DFT results

## noncrystalline SiO2 surface with 4.1 OH per 100 Å², etch step (*O)3SiF + FNO(g) → (*O)2SiF2 + *ONO (FNO breaking the Si-O back bond), central Si with r(Si–F) = 1.58 Å and r(Si–O) = 1.60, 1.61, 1.63 Å before reaction, scissile bond 1.60 Å, A_cell = 1.45 nm²
r²SCAN+rVV10 results
remark: one patch of a glass that a learned potential made; one site of one small amorphous model; the reference surface relaxed to a lower form; the surface is metastable, as it has a lower form
length of the newly formed Si–F bond in the product: 1.57 Å
length of the newly formed O–N bond in the product: 1.64 Å

## NH2/NH-terminated a-Si3N4 (4.3 NH2 nm⁻², 4.3 NH nm⁻²), etch step (*N)3Si(NH2) + HF(g) → (*N)3SiF + NH3(g) (HF replacing NH2), surface Si with pre-reaction bonds to N of 1.73, 1.73, 1.79 and 1.79 Å, of which the 1.73 Å one breaks, lateral cell area 1.16 nm²
r²SCAN+rVV10 results
remark: its edge-sharing tetrahedra may be unusually reactive; one patch of a glass that a learned potential made; one site of one small amorphous model; the surface is metastable, as it has a lower form
length of the newly formed Si–F bond in the product: 1.60 Å